[r²SCAN] GaB2As3 (P3m1), neutral Li interstitial, 24-atom cell, from the pure elements (remark: doubtful: it includes the strain energy of another functional's geometry): formation energy = 1.2 eV